Calculated properties

DFT-PBEsol gives Zr lattice sites left vacant at random in cubic Zr3Al (No. 221) (8% of Zr sites, equivalent to 5.8 per 100 total lattice sites) a shortest distance from Al to the nearest Al of 4.00 Å, a shortest distance from Al to the nearest Zr of 2.80 Å and a shortest distance from Zr to the nearest Zr of 2.90 Å.